gaseous SbH2(OSiMe3)⁺, doublet, in loosely held pieces, cation of: dihydrido(trimethylsiloxo)antimony by ωB97X-D3(BJ) => zero-point energy 3.501 eV
gaseous BMe2(acac), name: (acetylacetonato)dimethylborane by ωB97X-D3(BJ) => zero-point energy 5.264 eV
gaseous Ti(NMe2)3(OSiH3)⁻, doublet, anion of: tris(dimethylamido)(siloxo)titanium by ωB97X-D3(BJ) => zero-point energy 7.402 eV
gaseous MgCl(NEtMe)⁻, doublet, anion of: chloro(ethylmethylamido)magnesium by ωB97X-D3(BJ) => zero-point energy 2.995 eV
gaseous WCl5(NHtBu)⁺, doublet, cation of: (tert-butylamido)pentachlorotungsten by ωB97X-D3(BJ) (remark: the ion is at best metastable) => zero-point energy 3.975 eV
gaseous Hf(NiPr2)(OMe)3, name: (diisopropylamido)trimethoxohafnium by ωB97X-D3(BJ) => zero-point energy 8.713 eV
gaseous ScH(tBu)2⁻, doublet, rearranged, anion of: bis(tert-butyl)hydridoscandium by ωB97X-D3(BJ) => zero-point energy 6.591 eV
gaseous Ti(SiMe3)(OMe)3, name: trimethoxo(trimethylsilyl)titanium by ωB97X-D3(BJ) => zero-point energy 6.461 eV
gaseous Co(SiH3)(CO)⁺, doublet, rearranged, cation of: carbonyl(silyl)cobalt by ωB97X-D3(BJ) => zero-point energy 0.879 eV, lowest harmonic wavenumber 79 cm-1, highest harmonic wavenumber 2334 cm-1
gaseous MoF5(NiPr2)⁻, doublet, anion of: (diisopropylamido)pentafluoromolybdenum by ωB97X-D3(BJ) => zero-point energy 5.651 eV
gaseous Hf(allyl)(NMe2)3, name: (allyl)tris(dimethylamido)hafnium by ωB97X-D3(BJ) => zero-point energy 8.573 eV
gaseous SbH(NEtMe)2⁻, doublet, anion of: bis(ethylmethylamido)hydridoantimony by ωB97X-D3(BJ) (remark: the ion is at best metastable) => zero-point energy 6.113 eV